Simulation summary

(100)-oriented tetragonal hafnium oxide surface, slab thickness = 3.6 Å by rev-vdW-DF2 (remark: doubtful: it includes the strain energy of another functional's geometry) → surface energy per unit area 1.2 J/m2
(100)-oriented Bi2MgO6 surface (space group P4_2/mnm), slab thickness = 9.7 Å by LDA (remark: doubtful: it includes the strain energy of another functional's geometry) → surface energy per unit area 1.3 J/m2
Ga5AlAs6 (space group P3m1), Zn substituting for Ga (site 2 of 5), 1 in 15 by LDA (remark: doubtful: it includes the strain energy of another functional's geometry) → substitutional energy 0.6 eV
vanadium dioxide(B) (space group C2/m) by r²SCAN → DOS near EF (about ±0.4 eV) 0.351 states/eV per atom, spin polarisation of the electronic states near the Fermi level 99.98 %, maximum spin magnetic moment on a single atom 0.950 Bohr magnetons